First-principles data

(110)-oriented AgIrSc$_2$ surface (Fm$\bar{3}$m), 6.9 Å film by r2SCAN → surface energy 1.41 J m-2
(100)-oriented CrBaO$_4$ surface (I4$_1$/amd), 7.8 Å film by PBEsol → CBM depth below vacuum 4.24 eV
Mo$_8$Ta$_3$ (C2/m), Nb on the Ta site (site 2 of 2), 1 in 9 by HSE06 → density of states within about 0.4 eV of the Fermi energy 0.391 states/eV per atom
(11$\bar{2}$0)-oriented Rh$_4$TiMg$_3$ surface (R$\bar{3}$m), 8.7 Å film by r2SCAN+D3(BJ) → density of states within about 0.2 eV of the Fermi energy 0.496 states/eV per atom